We ran HSE06@PBE on Al5PAs2Sb2 (Cm, No. 8) (+2.4% uniaxial strain along [001]) and found that its computed bandgap is 1.5 eV.